Computed values

## a-SiO2 terminated by OH at an areal density of 4.1 nm⁻², band of the bend of OH bonded to Si (mixed with the Si-O stretch of OH bonded to Si; motion of the slab's own bonds; the 2nd highest in wavenumber of 3 such; one mode per cell) at the reacting site before the step O-H* + (O)2Hf(C5H5)(NMe2)* → (O)3Hf(C5H5)* + HNMe2 (earlier: HfCp(NMe2)3 binds at O-H and loses NMe2 as HNMe2, then the grafted group loses NMe2 as HNMe2 to another O-H), slab model with a cell area of 1.5 nm²
r²SCAN+rVV10 results
remark: not checked against measurements; one small patch, and a learned potential made the glass
infrared band strength per cell for out-of-plane polarisation: 2.0 km/mol

## additional Rh atom in phosphosilicate glass (PSG) containing one P atom for every eight Si atoms, charge q = +3, EF − E_VBM = Eg/2, mean of the per-cell minimum-energy sites
r2SCAN meta-GGA results
remark: not checked against measurements; the glass is a bond-switching model
heat of solution relative to bulk Rh: 9.38 eV
E_sol vs. isolated Rh atom: 3.98 eV